Simulation summary

amorphous InGaZnO_x (In/Ga/Zn molar ratio 3/1/1), O atom (bonded to 2 In and 1 Zn; to 2 In, 1 Ga and 1 Zn without the defect; 2.67 Å from the defect) at an O vacancy holding two H (charge +2; as one H on metal and a hydroxyl; the missing O was bonded to 2 In and 1 Ga; nearest metals Ga at 1.7 Å, In at 2.3 Å, In at 2.9 Å, In at 3.3 Å and Zn at 3.4 Å)
functional: HSE06 on r2SCAN geometries
remark: such values missed their lab check; a learned potential made the glass; includes a lasting rearrangement of the glass
¹⁷O quadrupolar coupling constant C_Q: 4.09 MHz

a shorted capacitor of polar (Pca21) HfO2 (001) between Ti-ended TiN(111) electrodes, 8 cation planes thick, rock-salt TiN strained to fit the film, abrupt single-domain model, polarization counted from cubic fluorite, with 1/2 O added for each outermost cation at its top interface, polarized away from the top interface
functional: PBEsol on r2SCAN+rVV10 geometries
remark: not checked against measurements; includes any change in the interface's reconstruction
energy of the oxidized interface relative to the stoichiometric one (uncorrected, referenced to O$_2$ at 0 K): -5.42 eV per O added

RuOF$_4$ on C$_2$H$_5$-precovered Ru(0001) (4.9 C$_2$H$_5$/nm²), supercell area of 1.02 nm²
functional: optB88-vdW//rev-vdW-DF2
remark: the same calculation in rev-vdW-DF2 missed its lab check on clean surfaces; the layer has a lower arrangement that the search missed; the search may have missed a lower arrangement of the layer
adsorption energy E$_{ads}$ (negative = bound): -4.94 eV
E$_{ads}$ − E$_{ads}$(clean surface), positive if weaker: -0.25 eV

reaction Hf(HN(CH3)2)(N(CH3)2)3(NH)* → Hf(N(CH3)2)3(NH)* + HN(CH3)2* on Hf/N-terminated HfN(100)
functional: optB88-vdW//rev-vdW-DF2
remark: the same calculation in rev-vdW-DF2 missed its lab check; no saddle was found on the path
energy barrier of the proposed pathway from the adsorbed reactant: 0.60 eV

amorphous In-Ga oxide (In:Ga = 2:1), O atom (bonded to 2 In and 1 Ga; 3.81 Å from the defect) at interstitial H (charge -1; as a hydroxyl; nearest metals Ga at 2.4 Å, In at 2.5 Å, In at 2.6 Å, In at 2.6 Å and In at 2.9 Å)
functional: LAK on r2SCAN geometries
remark: such values missed their lab check; a learned potential made the glass; it may ionize in a larger cell; metals trap two of the electrons, and in HSE06 such forms are almost never as stable as charge +1
¹⁷O quadrupolar coupling constant C_Q: 4.44 MHz

amorphous Si$_3$N$_4$ surface with 4.3 F/nm² and 4.3 NH/nm², etch step (*N)2(*NH)SiF + H2O(g) → (*N)(*NH)SiF(OH) + *NH (H2O breaking the Si-N back bond (to *N)), at the Si atom initially bonded to one F (1.59 Å) and three N (1.69, 1.80, 1.84 Å), 1.84 Å bond cleaved, 1.16 nm² surface cell
functional: r2SCAN+rVV10
remark: one patch of a glass that a learned potential made; one site of one small amorphous model; the surface is metastable, as it has a lower form
ZPE correction to the activation energy from the adsorbed state: 0.02 eV
vibrational zero-point correction to the saddle-point energy relative to the infinitely separated reactants: 0.12 eV
ΔZPE_ads (before reaction): 0.1 eV

2H-AlN, Y–vacancy defect pair (Y$_{\mathrm{Al}}$–V$_{\mathrm{Al}}$), charge -1, spin 1, about Cs symmetry, nucleus: Al with 4 N at 1.78 to 1.92 Å, 3.14 Å from the atom with the most spin, mean of 2 alike
functional: HSE06
remark: the isotropic part lacks core polarization
aluminum-27 A-tensor principal value closest to zero: -2.30 MHz
principal ²⁷Al hyperfine coupling of second-largest magnitude: -3.07 MHz
largest-magnitude principal component of A(²⁷Al): -3.73 MHz

HfO$_2$ on SiO$_2$/Si(001), O atom (bonded to 2 Si at 1.60 to 1.65 Å with an angle of 154°; 2.5 Å from the defect's centre; at the Si/SiO2 interface at the channel's upper face) at interstitial H (charge +1; 0.9 Å into the Si from the Si/SiO2 interface at the channel's upper face) in a stack
functional: HSE06
remark: one small model of the interface
IAO atomic charge of oxygen in the electronic ground state: -0.90 e

intermetallic Lu$_2$Ni$_2$In (Cmmm), a < b setting
functional: r2SCAN
remark: not checked against measurements
ballistic conductance per unit area across the (001) plane: 0.547 ×10¹⁵ S/m²
ballistic conductance per unit area across the (100) plane: 0.629 ×10¹⁵ S/m²
ballistic conductance per unit area across the (010) plane: 0.314 ×10¹⁵ S/m²
ballistic conductance per unit area across the (110) plane: 0.623 ×10¹⁵ S/m²
ballistic conductance per unit area across the (101) plane: 0.681 ×10¹⁵ S/m²
ballistic conductance per unit area across the (011) plane: 0.552 ×10¹⁵ S/m²

amorphous indium-zinc oxide (5:1 In:Zn), O atom (bonded to 3 In and 1 Zn; 2.71 Å from the defect) at an O vacancy holding one H (charge +1; as H on metal; the missing O was bonded to 3 In; nearest metals In at 2.0 Å, In at 2.3 Å, In at 2.3 Å, Zn at 3.0 Å and In at 3.4 Å)
functional: r2SCAN
remark: such values missed their lab check; a learned potential made the glass
¹⁷O quadrupolar coupling constant C_Q: -1.07 MHz
quadrupolar asymmetry: 0.80

amorphous InGaZnO$_4$ with a low mass density of 4.75 g cm⁻³, O atom (of a hydroxyl; neighbours In at 2.18 Å (which has 5 O), In at 2.26 Å (5 O), In at 2.28 Å (5 O); H at 0.999 Å; 1.0 Å from the defect) at interstitial H (charge +1; as a hydroxyl; nearest metals In at 2.5 Å, In at 2.5 Å, Zn at 2.6 Å, In at 2.7 Å and In at 2.7 Å)
functional: r2SCAN with a full core hole
remark: such values missed their lab check; a learned potential made the glass
O K-edge XAS onset shift vs. the same atom in the defect-free structure: 1.96 eV
change in oxygen K-edge X-ray absorption centroid energy from that of the same atom without the defect: 1.17 eV

O vacancy near the interface of amorphous Al$_2$O$_3$ on monolayer WSe$_2$, 3-coordinated site (all Al) in amorphous Al$_2$O$_3$, 4.9 Å away from interface 2
functional: TASK
remark: one site in one model; not converged with the cell's size; a lower structure may be missing; the same calculation in HSE06 missed its lab check
E$_t$ − E$_V$ (+2/0, ML WSe$_2$): 1.15 eV

amorphous InGaZnO_x (In/Ga/Zn molar ratio 1/4/1), In atom (neighbours O at 2.04, 2.06, 2.17, 2.22 and 2.57 Å; nearest metal Ga at 3.23 Å; 4.25 Å from the defect) at an O vacancy holding one H (charge 0; as H on metal; the missing O was bonded to 1 In, 1 Ga and 1 Zn; nearest metals In at 1.9 Å, Ga at 1.9 Å, Zn at 2.3 Å, Ga at 3.5 Å and Ga at 3.7 Å)
functional: LAK on r2SCAN geometries
remark: not checked against measurements; a learned potential made the glass; it may ionize in a larger cell; the isotropic part lacks core polarization; this form is never the stable one in HSE06
Fermi contact term for ¹¹⁵In: 794 MHz
¹¹⁵In hyperfine coupling tensor principal component (smallest in magnitude): 789 MHz
principal ¹¹⁵In hyperfine coupling constant of intermediate magnitude: 792 MHz
¹¹⁵In hyperfine interaction along the principal axis of strongest coupling: 801 MHz

amorphous indium-zinc oxide (2:1 In:Zn), In atom (bonded to 5 O; 3.49 Å from the defect) at interstitial H (charge -1; as a hydroxyl; nearest metals Zn at 2.5 Å, Zn at 2.6 Å, Zn at 2.6 Å, In at 2.7 Å and In at 2.8 Å)
functional: LAK on r2SCAN geometries
remark: such values missed their lab check, which had only other elements; a learned potential made the glass; it may ionize in a larger cell; metals trap two of the electrons, and in HSE06 such forms are almost never as stable as charge +1
¹¹⁵In C_Q: -197 MHz

MoP (molybdenum phosphide) (P-6m2), freestanding 1.13-nm-thick (11-20)-oriented thin film, 7 atomic layers thick, top surface covered by an ordered nitrogen overlayer at 5.6 atoms nm⁻²
functional: r2SCAN
remark: this method missed its lab check on elements' work functions; magnetic here, unlike the bulk, perhaps spuriously
average work function of the top and bottom surfaces: 4.83 eV

intermetallic AuAl$_2$ (Fm-3m), interstitial B (B$_{\mathrm{i}}$), another low-energy site, B with 1 Au and 4 Al neighbors, 1.40 Å from the nearest ideal Au lattice position
functional: r2SCAN+rVV10 on rescaled r2SCAN geometries
remark: not checked against measurements; the lowest interstitial has a host atom off its site, which may take a high barrier to reach
relative energy above the r2SCAN lowest-energy site, where B has 8 Al nearest neighbors and host Au atoms are relaxed off their lattice sites, no ZPE: 0.26 eV

amorphous InGaZnO_x (In/Ga/Zn molar ratio 1/3/2), Ga atom (with a share of the trapped electrons; neighbours O at 1.89, 1.89 and 1.94 Å; nearest metal Ga at 2.39 Å; 2.52 Å from the defect) at an O vacancy (charge 0; the missing O was bonded to 3 Ga; nearest metals Ga at 1.6 Å, Ga at 2.5 Å, Zn at 2.6 Å, Ga at 2.6 Å and Ga at 3.3 Å)
functional: LAK ΔSCF on r2SCAN geometries
remark: not checked against measurements; a learned potential made the glass
Ga 2p core-level shift (CLS) from the mean Ga binding energy in the pristine film: -0.11 eV

complex of Re(CH$_3$)Cl$_4$ with Al(CH$_3$)$_2$Cl formed when ReCl$_5$ and Al(CH$_3$)$_3$ exchange ligands in the gas phase, spin triplet
functional: PW6B95-D3(BJ)//ωB97X-D3(BJ)
remark: not checked against measurements; strong spin-orbit coupling is left out
H − H(separated reactants) at 298 K: -189.2 kJ mol⁻¹

pristine Ta(110) surface, reaction Co(C5H5)(CO)* → Co(C5H5)* + CO* (further dissociation; following CoCp(CO)2 → Co(C5H5)(CO)* + CO*; the grafted Co is bonded to four Ta of the surface), 1.23 nm² supercell
functional: r2SCAN+rVV10
remark: a structure isn't fully relaxed; the saddle may be that of another motion
d(Co–C) at the TS (bond cleaved): 3.11 angstrom
lower limit of the transition-state imaginary frequency: 52 cm⁻¹

amorphous indium-zinc oxide (1:3 In:Zn), Zn atom (bonded to 4 O at 1.86 to 2.48 Å), quenched structure 7, no defects
functional: r2SCAN
remark: such values missed their lab check; a learned potential made the glass
⁶⁷Zn quadrupolar coupling constant C_Q: 39.2 MHz
quadrupolar asymmetry: 0.71

monoclinic Ga$_2$O$_3$, Sn–O defect pair (Sn$_{\mathrm{Ga}}$–O$_{\mathrm{i}}$), charge 0, spin 1/2, on the Ga site with 6 O at a mean 2.00 Å, about C1 symmetry, nucleus: Ga with 6 O at 1.93 to 2.10 Å, 2.77 Å from the atom with the most spin
functional: HSE06
remark: this charge is never the stable one; the isotropic part lacks core polarization
isotropic hf interaction constant a of ⁶⁹Ga: -16.7 MHz
dipolar hyperfine coupling T(⁶⁹Ga) (A∥ = A$_{iso}$ + 2T): -0.37 MHz

α-Al2O3 (R-3c), interstitial Ta, charge +2, spin 1/2, about Ci symmetry, nucleus: Ta with 6 O at 2.08 to 2.11 Å and 2 Al at 2.33 Å, part of the defect and with the most spin
functional: DD-PBE0 on HSE06 geometries
remark: transition-metal guests' couplings missed their lab check; this charge is never the stable one; much of the isotropic part may be the PAW potential's error; the PAW potential made test molecules' isotropic parts too large; the orbital term is left out, and may be large; the isotropic part lacks core polarization
¹⁸¹Ta isotropic hyperfine constant a: -661 MHz

wurtzite GaN (P63mc), Mn on Ga's site next to a vacancy of Ga, charge -2, spin 3/2, about Cs symmetry, nucleus: Ga with 4 N at 1.94 to 1.96 Å, 3.18 Å from the atom with the most spin
functional: DD-PBE0 on HSE06 geometries
remark: may be spin-contaminated; the isotropic part lacks core polarization
isotropic hf interaction constant a of ⁶⁹Ga: 15.3 MHz
dipolar hyperfine coupling T(⁶⁹Ga) (A∥ = A$_{iso}$ + 2T): 0.62 MHz

reactant adduct in the vapor-phase protolysis step BBr$_3$ + CH$_3$SH → BBr$_2$SCH$_3$ + HBr, singlet state
functional: ωB97X-D3(BJ)
boron–bromine distance for the bond that the reaction cleaves: 1.98 angstrom
boron-bromine bond order from Mayer analysis for the bond that the reaction breaks: 1.20
hydrogen–sulfur distance for the bond that the reaction cleaves: 1.35 angstrom
hydrogen-sulfur bond order from Mayer analysis for the bond that the reaction breaks: 0.93
d(B–S) for the bond formed by the reaction: 1.97 angstrom
B-S MBO (bond formed on reaction): 0.83